First-principles data

compound & symmetry & system & functional & surface energy [J/m²] \\
\hline
PrCo2Ge2 & I4/mmm, tetragonal & (103) slab & r²SCAN & 1.22 \\
YNi4In6 & I-42m & (101) surface, no spin & r²SCAN & 1.34 \\
monoclinic Zn$_{16}$VW$_{7}$O$_{32}$ & C2 & (010)-oriented surface & r2SCAN+U & 0.34 \\
orthorhombic TmYPd & Pnma & (210)-oriented surface & r²SCAN & 1.13 \\
anti-ThCr2Si2-type La$_{2}$BiO$_{2}$ & - & (101)-oriented surface & r²SCAN & 0.67 \\
K2HgSnTe4 & I-42m, tetragonal & (100) slab & r²SCAN & 0.20 \\
cubic HfRh$_{3}$B & Pm-3m & (221)-oriented surface & GGA-PBEsol & 2.58 \\
ScTiO & P4/nmm & (110) surface & r²SCAN & 1.38 \\